Within revPBE, a CsCl-type ScCu(110) slab (slab thickness = 13.8 Å) is found to have a mean density of states in a window of roughly ±0.2 eV centred on E<sub>F</sub> of 0.889 states/eV per atom.
The neutral Ir<sub>Si</sub> defect (next to 6 Ir and 3 Ti) in Ti<sub>3</sub>Ir<sub>3</sub>GeSi<sub>2</sub> [#143] (27-atom supercell) was studied in vdW-DF-C09, where its mean density of states in a window of roughly ±0.4 eV centred on E<sub>F</sub> equals 0.583 states/eV per atom.
The neutral Va<sub>Sn</sub> defect in HfSnO<sub>4</sub> [#65] (biaxial ε<sub>∥</sub> = -0.75% on (001) ≡ {001}_tet, 24 atoms/cell) was studied in PBEsol, where its average outward relaxation of the first-neighbor shell around the defect equals 0.291 Å and its maximum host-atom displacement Δr<sub>max</sub> equals 0.901 Å.
a Ba<sub>2</sub>CaB<sub>2</sub>O<sub>6</sub>(100) slab [#12] (slab thickness = 4.2 Å) was studied in PBEsol, where its EA equals 1.40 eV.
a GaAlNP(010) slab [#8] (slab thickness = 5.2 Å) was studied in PBE+D3, where its E<sub>vac</sub> − E<sub>VBM</sub> equals 5.19 eV.
Within r²SCAN, the neutral Va<sub>Ag</sub> defect (8-fold site) in monoclinic silver(I) telluride (supercell size: 24 atoms, chemical potential limit: Ag-rich) is found to have a formation energy E<sub>f</sub> of 0.28 eV.
a Ti<sub>3</sub>CN<sub>2</sub>(10-10) slab [#164] (slab thickness = 7.8 Å) was studied in SevenNet-l3i5 (machine-learned potential), where its specific surface energy equals 2.80 J/m².
YGe<sub>2</sub>TaO<sub>8</sub> [#82] was studied in SevenNet-0 (machine-learned potential), where its c<sub>44</sub> equals 53.21 GPa, its Poisson's ratio (Hill) equals 0.340, its polycrystalline longitudinal sound velocity equals 6.463 km/s, its polycrystalline shear wave velocity equals 3.185 km/s and its Debye temperature (elastic) equals 479.6 K.